Relaxed structures from a DFT study of Zr on Y's site next to a vacancy of O in Y2O3 (Ia-3)

They can include metastable forms and reference structures, such as a clean host or a free molecule. Learned potentials proposed many of the starting structures, and made any amorphous part.

A periodic cell (O95Y63Zr, net moment 1 μB), relaxed in r2SCAN:
159
Lattice="0 -10.6089 -10.6089 10.6089 0 10.6089 -10.6089 -10.6089 0" pbc="T T T"
O -1.622 -11.882 -9.448
O -4.159 -14.318 -9.333
O -6.591 -17.087 -9.021
Y -7.964 -18.558 -7.966
Y -2.663 -13.265 -7.957
Y -0.352 -10.608 -7.958
Y -4.976 -15.926 -7.94
O -6.585 -14.75 -6.916
O -4.032 -11.765 -6.918
O 1.315 -9.454 -6.923
O -1.16 -12.221 -6.584
O -4.127 -17.495 -6.549
O -9.032 -17.175 -6.476
O -3.701 -14.636 -6.461
O -1.596 -9.334 -6.462
Y -5.309 -13.259 -5.65
Y 0.005 -7.954 -5.645
Y -2.644 -16.248 -5.296
Y -7.952 -15.582 -5.308
Y -2.651 -10.954 -5.308
Y 2.666 -10.298 -5.328
Y -5.285 -18.529 -4.952
Y -0.001 -13.264 -4.963
O -1.592 -14.64 -4.153
O 1.638 -11.89 -4.176
O -3.681 -19.924 -4.123
O -6.905 -17.168 -4.107
O -3.693 -9.333 -4.141
O -1.156 -17.52 -4.022
O -6.465 -14.296 -4.027
O -4.143 -12.215 -4.047
O 1.166 -9.016 -4.04
O -1.161 -6.914 -4.03
O 4.043 -9.446 -3.763
O -4.029 -17.058 -3.682
O -9.335 -14.751 -3.696
O 1.281 -14.753 -3.692
O -1.261 -11.768 -3.713
Y -2.646 -13.265 -2.667
Y 2.657 -13.261 -2.652
Y -4.953 -10.609 -2.655
Y 0.34 -10.605 -2.654
Y 5.652 -10.598 -2.662
Y 2.652 -7.956 -2.662
Y -0.345 -5.305 -2.653
Y -2.65 -18.558 -2.642
Y -5.652 -15.894 -2.629
Y -0.338 -15.912 -2.649
Y -7.95 -13.263 -2.643
Y -2.651 -7.965 -2.64
O -1.269 -20.055 -1.6
O 1.279 -17.074 -1.607
O -4.025 -14.735 -1.6
O -6.574 -11.753 -1.586
O 4.032 -11.758 -1.618
O -1.282 -9.467 -1.6
O 1.27 -6.472 -1.611
O -1.154 -14.307 -1.28
O -9.452 -12.214 -1.267
O 1.165 -12.217 -1.287
O 6.459 -8.998 -1.27
O 4.14 -6.914 -1.266
O -1.17 -3.698 -1.275
O -1.602 -17.185 -1.151
O 3.698 -14.636 -1.162
O -3.657 -11.879 -1.231
O 6.912 -11.878 -1.168
O 1.608 -9.336 -1.164
O -4.151 -9.005 -1.245
O -1.611 -6.582 -1.155
O -6.907 -14.622 -1.137
Y -0.003 -18.562 -0.339
Y 5.307 -13.257 -0.346
Y -5.255 -13.205 -0.314
Y -0.014 -7.971 -0.339
Y 2.649 -16.251 -0.004
Y -2.655 -15.572 0
Y -7.976 -10.965 0.012
Y 2.654 -10.951 -0.003
Y -2.697 -10.302 0.036
Y 7.951 -10.261 0.002
Y 2.65 -5.647 -0.001
Y -2.662 -4.968 0.003
Y 0.007 -13.26 0.336
Y 5.3 -7.955 0.35
Y -0.017 -2.657 0.345
Y -5.308 -7.96 0.369
O -1.567 -11.879 1.147
O 1.608 -14.638 1.16
O 3.693 -9.335 1.161
O -3.704 -6.595 1.17
O 6.912 -6.587 1.162
O 1.591 -4.035 1.161
O 1.162 -17.519 1.28
O -4.161 -14.348 1.27
O -6.539 -12.235 1.294
O 4.148 -12.215 1.27
O -6.823 -9.435 1.275
O -1.191 -9.003 1.286
O 9.449 -8.997 1.279
O 1.152 -6.922 1.276
O -1.288 -14.737 1.602
O 1.283 -11.761 1.607
O 6.577 -9.45 1.613
O 4.022 -6.463 1.615
O -1.286 -4.152 1.608
O 1.244 -1.165 1.61
O -4.074 -9.448 1.695
Zr -5.499 -10.772 2.463
Y -2.691 -13.224 2.594
Y 0.33 -15.901 2.654
Y 2.65 -13.257 2.652
Y -0.343 -10.608 2.654
Y 4.957 -10.607 2.653
Y -2.662 -7.957 2.689
Y 2.649 -7.959 2.654
Y 7.953 -7.953 2.657
Y 0.336 -5.315 2.65
Y 5.639 -5.305 2.656
Y 2.616 -2.656 2.66
O -4.083 -11.711 3.669
O 1.275 -9.452 3.705
O -1.273 -6.466 3.707
O 9.323 -6.458 3.697
O 4.016 -4.135 3.702
O 1.155 -14.295 4.029
O -1.196 -12.208 4.024
O 4.147 -8.997 4.033
O 6.461 -6.905 4.036
O 1.146 -3.707 4.035
O 3.754 -1.223 4.034
O 3.693 -11.879 4.145
O 1.608 -6.581 4.148
O 6.9 -3.997 4.142
O -1.6 -9.331 4.158
Y 0.004 -7.957 4.971
Y 5.29 -2.643 4.954
Y -2.668 -10.931 5.304
Y 2.654 -10.264 5.309
Y 7.953 -5.636 5.302
Y 2.649 -4.965 5.308
Y -0.008 -13.254 5.641
Y 5.307 -7.955 5.653
O 1.605 -11.88 6.469
O 3.696 -6.577 6.471
O 9 -4.025 6.463
O 1.161 -8.999 6.594
O 4.15 -3.689 6.573
O 6.46 -1.6 6.564
O -1.281 -11.754 6.911
O 4.032 -9.448 6.914
O 6.581 -6.462 6.918
Y 0.343 -10.61 7.96
Y 2.659 -7.959 7.964
Y 4.962 -5.306 7.959
Y 7.954 -2.649 7.951
O 6.577 -4.142 8.999
O 4.151 -6.92 9.345
O 1.626 -9.328 9.481

A periodic cell (O95Y63Zr, charge +1), relaxed in HSEsol:
159
Lattice="0 -10.511 -10.511 10.511 0 10.511 -10.511 -10.511 0" pbc="T T T"
O -1.589 -11.77 -9.358
O -4.111 -14.192 -9.25
O -6.534 -16.934 -8.927
Y -7.926 -18.373 -7.913
Y -4.924 -15.77 -7.875
Y -2.634 -13.141 -7.884
Y -0.343 -10.513 -7.883
O -6.522 -14.615 -6.85
O -3.994 -11.661 -6.847
O 1.298 -9.36 -6.847
O -4.105 -17.337 -6.491
O -1.15 -12.105 -6.521
O -8.915 -17.032 -6.418
O -3.666 -14.503 -6.408
O -1.578 -9.249 -6.405
Y -5.257 -13.136 -5.599
Y 0 -7.881 -5.594
Y -2.621 -16.1 -5.251
Y -7.88 -15.424 -5.256
Y -2.627 -10.854 -5.256
Y 2.612 -10.199 -5.249
Y -5.21 -18.378 -4.892
Y -0.005 -13.144 -4.916
O -3.646 -19.748 -4.082
O -6.833 -17.033 -4.11
O -1.586 -14.502 -4.105
O 1.613 -11.786 -4.128
O -3.663 -9.25 -4.095
O -1.148 -17.353 -3.99
O -6.409 -14.174 -3.991
O -4.105 -12.101 -3.992
O 1.156 -8.935 -4.001
O -1.153 -6.85 -3.992
O -3.989 -16.917 -3.655
O -9.251 -14.613 -3.663
O 1.266 -14.618 -3.669
O -1.254 -11.665 -3.669
O 4.002 -9.357 -3.729
Y -2.617 -18.39 -2.614
Y -5.603 -15.765 -2.625
Y -0.338 -15.764 -2.626
Y -7.886 -13.14 -2.628
Y -2.623 -13.139 -2.633
Y 2.631 -13.145 -2.624
Y -4.912 -10.511 -2.626
Y 0.342 -10.513 -2.626
Y 5.6 -10.506 -2.632
Y -2.631 -7.883 -2.622
Y 2.628 -7.885 -2.637
Y -0.345 -5.256 -2.626
O -1.252 -19.868 -1.582
O 1.266 -16.917 -1.589
O -3.996 -14.61 -1.591
O -6.517 -11.661 -1.567
O 3.994 -11.656 -1.602
O -1.265 -9.374 -1.587
O 1.259 -6.417 -1.598
O -1.152 -14.175 -1.262
O -9.356 -12.096 -1.253
O 1.153 -12.105 -1.27
O 6.405 -8.919 -1.26
O 4.1 -6.852 -1.265
O -1.16 -3.665 -1.26
O 3.667 -14.505 -1.156
O -3.659 -11.778 -1.156
O 6.846 -11.769 -1.161
O 1.591 -9.25 -1.157
O -4.106 -8.927 -1.231
O -1.586 -17.024 -1.143
O -6.846 -14.502 -1.143
O -1.592 -6.523 -1.147
Y -5.24 -13.145 -0.355
Y -0.004 -18.393 -0.344
Y 5.259 -13.137 -0.344
Y -0.006 -7.888 -0.339
Y 2.627 -16.1 -0.009
Y -2.628 -15.424 -0.002
Y -7.891 -10.856 0.001
Y 2.63 -10.852 -0.001
Y -2.628 -10.183 -0.005
Y 7.881 -10.166 0.003
Y 2.625 -5.607 -0.003
Y -2.634 -4.925 0.003
Y 0.003 -13.136 0.338
Y 5.255 -7.883 0.347
Y -0.009 -2.631 0.341
Y -5.268 -7.894 0.365
O -1.591 -11.774 1.146
O 1.587 -14.506 1.15
O 3.662 -9.247 1.152
O -3.678 -6.56 1.16
O 6.846 -6.512 1.156
O 1.596 -3.991 1.151
O 1.152 -17.362 1.264
O -4.115 -14.173 1.26
O 4.105 -12.102 1.258
O -6.354 -12.044 1.305
O -6.79 -9.328 1.282
O -1.194 -8.921 1.269
O 9.365 -8.917 1.267
O 1.145 -6.851 1.261
O -1.27 -14.608 1.594
O 1.258 -11.658 1.589
O 6.519 -9.356 1.595
O 3.99 -6.402 1.596
O -1.265 -4.109 1.589
O 1.269 -1.153 1.59
O -4.069 -9.468 1.653
Y 0.336 -15.754 2.632
Y -2.627 -13.141 2.606
Y 2.627 -13.133 2.627
Zr -5.553 -10.582 2.564
Y -0.349 -10.51 2.629
Y 4.911 -10.509 2.629
Y 2.626 -7.885 2.63
Y 7.884 -7.88 2.631
Y 0.336 -5.264 2.624
Y 5.595 -5.255 2.628
Y 2.61 -2.635 2.622
Y -2.654 -7.901 2.667
O -4.064 -11.601 3.575
O 1.257 -9.361 3.667
O -1.275 -6.422 3.658
O 9.25 -6.401 3.669
O 3.989 -4.078 3.661
O 1.145 -14.171 3.994
O -1.188 -12.098 3.992
O 4.103 -8.917 3.997
O 6.406 -6.835 3.998
O 1.158 -3.655 3.986
O 3.72 -1.176 3.998
O 3.661 -11.771 4.105
O -1.593 -9.252 4.113
O 1.586 -6.513 4.105
O 6.839 -3.962 4.109
Y 0.001 -7.884 4.918
Y 5.246 -2.62 4.902
Y -2.642 -10.838 5.254
Y 2.628 -10.167 5.257
Y 7.882 -5.592 5.259
Y 2.627 -4.914 5.255
Y -0.007 -13.134 5.597
Y 5.258 -7.884 5.601
O 1.588 -11.772 6.411
O 3.666 -6.514 6.411
O 8.919 -3.99 6.407
O 1.151 -8.918 6.528
O 4.11 -3.653 6.505
O 6.405 -1.581 6.489
O -1.269 -11.646 6.841
O 3.995 -9.361 6.852
O 6.519 -6.407 6.852
Y 0.343 -10.511 7.884
Y 2.632 -7.881 7.883
Y 4.916 -5.257 7.883
Y 7.881 -2.627 7.879
O 6.518 -4.104 8.918
O 4.112 -6.859 9.264
O 1.618 -9.244 9.391

A periodic cell (O95Y63Zr, net moment 1 μB), relaxed in HSEsol:
159
Lattice="0 -10.511 -10.511 10.511 0 10.511 -10.511 -10.511 0" pbc="T T T"
O -1.605 -11.772 -9.359
O -4.118 -14.187 -9.247
O -6.531 -16.933 -8.938
Y -7.894 -18.388 -7.897
Y -4.928 -15.779 -7.866
Y -2.639 -13.143 -7.883
Y -0.351 -10.511 -7.885
O -3.995 -11.66 -6.853
O 1.299 -9.365 -6.856
O -6.523 -14.611 -6.85
O -4.086 -17.329 -6.483
O -1.152 -12.107 -6.523
O -8.943 -17.02 -6.422
O -3.668 -14.502 -6.404
O -1.58 -9.248 -6.405
Y -5.26 -13.136 -5.6
Y 0.006 -7.881 -5.596
Y -7.878 -15.436 -5.259
Y -2.627 -10.855 -5.259
Y 2.64 -10.199 -5.276
Y -2.619 -16.099 -5.246
Y -5.231 -18.359 -4.9
Y -0.001 -13.141 -4.915
O -3.65 -19.741 -4.082
O -6.836 -17.011 -4.071
O -1.573 -14.505 -4.111
O 1.621 -11.78 -4.134
O -3.661 -9.247 -4.101
O -1.147 -17.356 -3.985
O -6.408 -14.167 -3.991
O -4.102 -12.1 -4.012
O 1.159 -8.936 -4.004
O -1.152 -6.849 -3.994
O -9.25 -14.614 -3.665
O 1.269 -14.614 -3.66
O -1.248 -11.662 -3.681
O 4.005 -9.356 -3.726
O -3.989 -16.902 -3.647
Y -2.624 -18.386 -2.616
Y -0.336 -15.765 -2.624
Y -5.601 -15.746 -2.603
Y -7.876 -13.141 -2.619
Y -2.621 -13.142 -2.643
Y 2.633 -13.139 -2.627
Y -4.905 -10.511 -2.631
Y 0.339 -10.507 -2.628
Y 5.601 -10.501 -2.636
Y -2.626 -7.893 -2.614
Y 2.628 -7.883 -2.637
Y -0.344 -5.257 -2.628
O -1.256 -19.868 -1.583
O 1.266 -16.919 -1.59
O -3.988 -14.595 -1.583
O 3.996 -11.653 -1.6
O -6.513 -11.647 -1.572
O -1.271 -9.378 -1.582
O 1.258 -6.415 -1.594
O -1.145 -14.177 -1.267
O -9.363 -12.101 -1.256
O 1.157 -12.102 -1.274
O 6.402 -8.917 -1.257
O 4.1 -6.848 -1.255
O -1.162 -3.666 -1.263
O 3.665 -14.502 -1.154
O -3.624 -11.768 -1.226
O 6.846 -11.768 -1.159
O 1.591 -9.251 -1.156
O -4.111 -8.923 -1.233
O -1.584 -17.026 -1.143
O -6.841 -14.487 -1.129
O -1.595 -6.521 -1.147
Y -0.003 -18.392 -0.339
Y -5.204 -13.08 -0.313
Y 5.258 -13.135 -0.344
Y -0.015 -7.899 -0.337
Y 2.625 -16.103 -0.005
Y -2.63 -15.426 0
Y -7.903 -10.867 0.008
Y 2.63 -10.852 -0.003
Y -2.679 -10.206 0.04
Y 7.878 -10.164 0.002
Y 2.625 -5.597 -0.001
Y -2.638 -4.92 0.003
Y 0.006 -13.138 0.336
Y 5.251 -7.881 0.349
Y -0.017 -2.633 0.343
Y -5.259 -7.887 0.37
O -1.548 -11.768 1.139
O 1.592 -14.504 1.152
O 3.661 -9.249 1.153
O -3.673 -6.533 1.164
O 6.847 -6.525 1.154
O 1.574 -3.998 1.153
O 1.153 -17.357 1.265
O -4.12 -14.219 1.257
O -6.479 -12.117 1.283
O 4.107 -12.101 1.258
O -6.761 -9.35 1.263
O -1.185 -8.922 1.275
O 9.359 -8.916 1.265
O 1.144 -6.856 1.263
O -1.276 -14.597 1.587
O 1.271 -11.655 1.591
O 6.516 -9.36 1.596
O 3.986 -6.406 1.598
O -1.273 -4.111 1.591
O 1.233 -1.157 1.591
O -4.042 -9.357 1.681
Zr -5.46 -10.669 2.443
Y 0.329 -15.754 2.629
Y -2.671 -13.097 2.567
Y 2.626 -13.135 2.628
Y -0.342 -10.51 2.63
Y 4.909 -10.509 2.628
Y 2.625 -7.885 2.629
Y 7.88 -7.88 2.632
Y 0.335 -5.266 2.626
Y 5.59 -5.256 2.631
Y 2.592 -2.632 2.634
Y -2.64 -7.885 2.666
O -4.05 -11.602 3.638
O 1.263 -9.361 3.672
O -1.26 -6.409 3.675
O 9.241 -6.402 3.665
O 3.98 -4.091 3.669
O 1.147 -14.168 3.993
O -1.189 -12.093 3.987
O 4.106 -8.916 3.997
O 6.405 -6.839 4
O 1.139 -3.674 3.999
O 3.724 -1.203 3.988
O 3.661 -11.769 4.104
O -1.582 -9.246 4.118
O 1.592 -6.519 4.107
O 6.834 -3.96 4.101
Y 0.004 -7.883 4.922
Y 5.242 -2.617 4.905
Y -2.644 -10.832 5.254
Y 2.63 -10.167 5.26
Y 7.88 -5.586 5.253
Y 2.625 -4.916 5.259
Y -0.008 -13.132 5.59
Y 5.259 -7.881 5.603
O 1.588 -11.771 6.411
O 3.664 -6.515 6.414
O 8.919 -3.989 6.406
O 1.154 -8.918 6.531
O 4.109 -3.656 6.511
O 6.402 -1.583 6.504
O -1.268 -11.649 6.844
O 3.996 -9.357 6.847
O 6.52 -6.405 6.852
Y 0.342 -10.512 7.885
Y 2.635 -7.886 7.889
Y 4.914 -5.257 7.885
Y 7.88 -2.625 7.877
O 6.515 -4.102 8.918
O 4.11 -6.854 9.26
O 1.608 -9.243 9.388

A periodic cell (O95Y63Zr, charge -1), relaxed in HSEsol:
159
Lattice="0 -10.511 -10.511 10.511 0 10.511 -10.511 -10.511 0" pbc="T T T"
O -1.612 -11.774 -9.36
O -4.123 -14.186 -9.242
O -6.535 -16.928 -8.947
Y -7.878 -18.396 -7.884
Y -4.934 -15.792 -7.855
Y -2.642 -13.146 -7.882
Y -0.354 -10.509 -7.885
O -3.995 -11.659 -6.859
O 1.29 -9.364 -6.858
O -6.524 -14.608 -6.849
O -4.07 -17.324 -6.47
O -1.152 -12.108 -6.526
O -8.964 -17.01 -6.423
O -3.669 -14.501 -6.401
O -1.583 -9.248 -6.406
Y -5.261 -13.137 -5.602
Y 0.004 -7.878 -5.596
Y -7.877 -15.445 -5.26
Y -2.626 -10.855 -5.262
Y 2.649 -10.188 -5.284
Y -2.618 -16.099 -5.241
Y -5.251 -18.343 -4.897
Y 0.006 -13.136 -4.915
O -3.658 -19.736 -4.082
O -1.558 -14.508 -4.121
O 1.624 -11.778 -4.129
O -3.659 -9.245 -4.106
O -1.146 -17.361 -3.982
O -6.84 -16.996 -4.042
O -6.407 -14.162 -3.991
O -4.1 -12.1 -4.03
O 1.156 -8.93 -4.001
O -1.155 -6.842 -3.995
O -9.253 -14.613 -3.668
O 1.273 -14.614 -3.656
O -1.244 -11.661 -3.693
O 4.002 -9.352 -3.706
O -3.983 -16.883 -3.632
Y -2.619 -13.148 -2.655
Y -2.629 -18.383 -2.618
Y -0.334 -15.766 -2.625
Y -5.601 -15.726 -2.582
Y -7.868 -13.145 -2.61
Y 2.633 -13.133 -2.628
Y -4.897 -10.509 -2.633
Y 0.333 -10.503 -2.625
Y 5.6 -10.496 -2.636
Y -2.622 -7.901 -2.605
Y 2.625 -7.879 -2.629
Y -0.345 -5.256 -2.628
O -1.258 -19.87 -1.585
O 1.267 -16.923 -1.595
O -3.978 -14.581 -1.58
O 3.999 -11.654 -1.597
O -6.508 -11.639 -1.578
O -1.266 -9.369 -1.595
O 1.251 -6.414 -1.588
O -1.137 -14.181 -1.276
O -9.366 -12.101 -1.256
O 1.163 -12.1 -1.273
O -3.587 -11.754 -1.29
O 6.402 -8.916 -1.254
O -1.164 -3.664 -1.262
O 3.664 -14.5 -1.151
O 6.846 -11.768 -1.154
O -4.118 -8.915 -1.233
O 4.1 -6.846 -1.244
O -1.582 -17.03 -1.145
O -6.858 -14.488 -1.127
O 1.59 -9.251 -1.148
O -1.6 -6.516 -1.144
Y -0.002 -18.39 -0.337
Y 5.257 -13.136 -0.342
Y -5.153 -13.009 -0.271
Y -0.031 -7.91 -0.334
Y 2.62 -16.103 -0.002
Y -2.63 -15.428 -0.001
Y -7.9 -10.87 0.01
Y 2.63 -10.852 -0.002
Y 7.877 -10.163 0.002
Y 2.624 -5.59 0.001
Y -2.642 -4.917 0.006
Y -2.746 -10.244 0.094
Y 0.008 -13.139 0.333
Y -0.018 -2.633 0.345
Y -5.258 -7.886 0.375
Y 5.25 -7.881 0.351
O -1.501 -11.76 1.13
O 1.597 -14.501 1.155
O -4.127 -14.266 1.25
O 3.661 -9.251 1.155
O -3.672 -6.516 1.168
O 6.85 -6.54 1.152
O 1.563 -3.999 1.158
O 1.142 -17.344 1.262
O -6.527 -12.141 1.276
O 4.111 -12.101 1.259
O -6.757 -9.356 1.259
O -1.187 -8.921 1.285
O 9.356 -8.917 1.264
O 1.14 -6.86 1.268
O -1.281 -14.588 1.572
O 1.286 -11.651 1.596
O 6.515 -9.364 1.598
O 3.983 -6.411 1.602
O -1.276 -4.112 1.593
O 1.218 -1.157 1.591
O -4.043 -9.291 1.705
Zr -5.419 -10.71 2.377
Y -2.725 -13.043 2.516
Y 0.317 -15.747 2.624
Y 2.626 -13.135 2.629
Y -0.338 -10.511 2.629
Y 4.908 -10.509 2.629
Y 2.623 -7.885 2.628
Y 7.878 -7.879 2.633
Y 0.336 -5.267 2.628
Y 5.588 -5.256 2.633
Y 2.585 -2.626 2.643
Y -2.633 -7.875 2.667
O -4.061 -11.591 3.682
O 1.267 -9.36 3.676
O -1.251 -6.4 3.686
O 9.231 -6.4 3.662
O 3.973 -4.096 3.673
O 1.148 -14.162 3.991
O -1.197 -12.081 3.984
O 4.108 -8.914 3.997
O 6.405 -6.842 4.001
O 1.132 -3.681 4.005
O 3.713 -1.215 3.996
O 3.662 -11.766 4.105
O -1.577 -9.24 4.126
O 1.597 -6.52 4.109
O 6.821 -3.955 4.096
Y 0.006 -7.883 4.924
Y 5.238 -2.611 4.907
Y 7.874 -5.575 5.248
Y -2.647 -10.83 5.253
Y 2.631 -10.167 5.262
Y 2.626 -4.916 5.26
Y -0.014 -13.129 5.582
Y 5.261 -7.879 5.605
O 1.585 -11.769 6.409
O 3.663 -6.516 6.415
O 8.916 -3.985 6.408
O 1.155 -8.918 6.533
O 4.108 -3.659 6.516
O 6.399 -1.584 6.517
O -1.269 -11.649 6.849
O 3.997 -9.354 6.843
O 6.517 -6.4 6.851
Y 0.342 -10.514 7.885
Y 2.638 -7.889 7.893
Y 4.912 -5.257 7.887
Y 7.879 -2.622 7.878
O 6.513 -4.1 8.92
O 4.106 -6.85 9.257
O 1.605 -9.243 9.386
